First-principles data

With M08-HX, we obtain for CaRhF6 (calcium rhodium fluoride) (space group R-3, rhombohedral) (remark: doubtful) a calculated widest gap near the Fermi level of 6.427 eV.